Calculated properties

Within EAM (force field), trigonal CoPt$_{3}$Al$_{6}$ in P3m1 ((0001) in-plane biaxial strain of +2.4%) is found to have an E(ε) − E(0) of 7.292 meV atom⁻¹ and a mean in-plane normal stress in the tension-positive convention of 2.863 GPa. orthorhombic Ga$_{4}$Al$_{2}$P$_{5}$As in Pmm2 (ε_[010] = -1%, uniaxial) was studied in PET-OMAD-S (machine-learned potential), where its E(ε) − E(0) equals 0.744 meV atom⁻¹ and its uniaxial tensile stress (negative in compression) equals -1.159 GPa. Within PET-OMat-S (machine-learned potential), kesterite-type CZTS ((001) in-plane biaxial strain of +1%) is found to have an E(ε) − E(0) of 0.957 meV atom⁻¹ and a mean in-plane normal stress in the tension-positive convention of 0.744 GPa. Within DFT (r2SCAN), orthorhombic W$_{2}$MoSi$_{6}$ in C222 (+2.4% (100) biaxial strain, out-of-plane dimension fixed) is found to have an E(ε) − E(0) of 26.52 meV atom⁻¹ and a mean in-plane normal stress in the tension-positive convention of 12.50 GPa. Within PET-MAD-S 1.6 (machine-learned potential), cubic CuRu$_{2}$P$_{2}$I$_{2}$ in F-43m (ε_[111] = -1%, uniaxial) is found to have an E(ε) − E(0) of 0.454 meV atom⁻¹ and a uniaxial tensile stress (negative in compression) of -0.844 GPa. Within MACE-MPA-0 (machine-learned potential), a 2D form of As$_{4}$Se$_{3}$S$_{3}$ (uniaxial Δa/a$_{0}$ = +1%, with a the shortest lattice vector) is found to have an E(ε) − E(0) of 0.101 meV atom⁻¹ and a uniaxial stress as force per unit width (positive for tension) of 0.065 N/m. cubic Mg$_{3}$CTe in Pm-3m ((001) in-plane biaxial strain of +0.8%) was studied in DFT-PBEsol, where its E(ε) − E(0) equals 1.007 meV atom⁻¹ and its mean in-plane normal stress in the tension-positive convention equals 1.136 GPa. Within MACE-MPA-0+D3(BJ) (machine-learned potential), tetragonal BaSrZr$_{2}$O$_{6}$ in P4/mmm ((110) in-plane biaxial strain of -0.8%) is found to have an E(ε) − E(0) of 1.801 meV atom⁻¹ and a mean in-plane normal stress in the tension-positive convention of -2.458 GPa. Within DFT (r2SCAN), rutile germanium dioxide ((001) in-plane biaxial strain of +3%) is found to have an E(ε) − E(0) of 18.30 meV atom⁻¹ and a mean in-plane normal stress in the tension-positive convention of 10.18 GPa. orthorhombic iron monoantimonide (FeSb) in Cmcm ((001) in-plane biaxial strain of -0.8%) was studied in SevenNet-l3i5 (machine-learned potential), where its E(ε) − E(0) equals 0.913 meV atom⁻¹ and its mean in-plane normal stress in the tension-positive convention equals -1.043 GPa. Within PET-MAD-S 1.6+D3(BJ) (machine-learned potential), tetragonal In$_{5}$P$_{4}$As in I-4m2 ((001) in-plane biaxial strain of -1.5%) is found to have an E(ε) − E(0) of 2.894 meV atom⁻¹ and a mean in-plane normal stress in the tension-positive convention of -1.215 GPa. Within PET-OMat-S (machine-learned potential), cubic BaTiO3 in Pm-3m (+1.2% shear strain between [001] and [110]) is found to have an E(ε) − E(0) of 0.718 meV atom⁻¹ and a τ of 1.438 GPa. Within PET-OMAD-S (machine-learned potential), monoclinic Sr$_{4}$Cd$_{4}$Pb$_{3}$Te$_{3}$ in Cm ((001) in-plane biaxial strain of -3%) is found to have an E(ε) − E(0) of 7.631 meV atom⁻¹ and a mean in-plane normal stress in the tension-positive convention of -1.349 GPa. Within Stillinger-Weber (force field), trigonal Zn$_{2}$SSe in P3m1 (under uniaxial strain of +1% in the [0001] direction, other dimensions fixed) is found to have an E(ε) − E(0) of 0.841 meV atom⁻¹ and a uniaxial tensile stress (negative in compression) of 1.232 GPa. cubic GeSi$_{7}$ in P-43m ((001) in-plane biaxial strain of -2.25%) was studied in DFT (LDA), where its E(ε) − E(0) equals 10.96 meV atom⁻¹ and its mean in-plane normal stress in the tension-positive convention equals -4.029 GPa. cubic BST50 (BaSrTi$_{2}$O$_{6}$) in Fm-3m (ε_[001] = +1.6%, uniaxial) was studied in rigid-ion Morse (force field), where its E(ε) − E(0) equals 1.412 meV atom⁻¹ and its uniaxial tensile stress (negative in compression) equals 2.237 GPa. Within EAM (force field), hexagonal Mg2Ni in P6222 (-1.2% biaxial strain in the (11-20) plane) (remark: doubtful: it relaxed to a cell whose proportions differ from the given one's by over 8%) is found to have an E(ε) − E(0) of 1.366 meV atom⁻¹ and a mean in-plane normal stress in the tension-positive convention of -0.975 GPa. Within DFT-PBE, monoclinic Al$_{4}$GaP$_{4}$Sb in Cm (-4.5% (001) biaxial strain, out-of-plane dimension fixed) is found to have an E(ε) − E(0) of 53.21 meV atom⁻¹ and a mean in-plane normal stress in the tension-positive convention of -9.192 GPa. Sn3SiGe4 in P-43m (-0.8% biaxial strain in the (001) plane) was studied in GFN1-xTB (tight binding), where its E(ε) − E(0) equals 0.860 meV atom⁻¹ and its mean in-plane normal stress in the tension-positive convention equals -0.649 GPa. Within GFN1-xTB (tight binding), a 2D form of W$_{2}$MoS$_{6}$ (uniaxial strain of +1.6% in the sheet plane, transverse to the shortest primitive vector) is found to have an E(ε) − E(0) of 2.317 meV atom⁻¹ and a uniaxial stress as force per unit width (positive for tension) of 1.511 N/m. Within DFT (LDA), orthorhombic Sn$_{4}$S$_{3}$Se in Imm2 (ε_[100] = -3%, uniaxial) is found to have an E(ε) − E(0) of 5.022 meV atom⁻¹ and a uniaxial tensile stress (negative in compression) of -2.243 GPa. Within DFT-PBE, tetragonal Ni$_{6}$GeSi in P4/mmm (under uniaxial strain of +2% in the [001] direction, other dimensions fixed) is found to have an E(ε) − E(0) of 3.819 meV atom⁻¹ and a uniaxial tensile stress (negative in compression) of 5.505 GPa. A two-dimensional crystal of Al1 Fe1 P2 S6 (+1.2% uniaxial strain along a shortest lattice vector) was studied in PET-OMat-S (machine-learned potential), where its E(ε) − E(0) equals 1.006 meV atom⁻¹ and its uniaxial stress as force per unit width (positive for tension) equals 0.893 N/m. A sheet of HfZrBi2Br2 (+1% biaxial strain in its plane) was studied in PET-OMat-S (machine-learned potential), where its E(ε) − E(0) equals 1.125 meV atom⁻¹ and its mean in-plane stress (σ$_{xx}$ + σ$_{yy}$)/2 (negative in compression) equals 0.445 N/m.